## alpha-alumina (space group R3̄c), sulfur substituting for oxygen, q = +1, S = 1/2, approximately C2 symmetry
hybrid DFT (HSE06) results
remark: this charge is never the stable one
total spin-up minus spin-down population of the Al atoms: 0.03 electrons
total spin-up minus spin-down population of the O atoms: 0.33 electrons
total spin-up minus spin-down population of the S atoms: 0.64 electrons

## wurtzite aluminum nitride, sodium substituting for aluminum, q = -1, S = 1/2, approximate Cs symmetry
PBEsol on HSE06 geometries results
total spin-up minus spin-down population of the Al atoms: 0.02 electrons
total spin-up minus spin-down population of the N atoms: 0.96 electrons
total spin-up minus spin-down population of the Na atoms: 0.03 electrons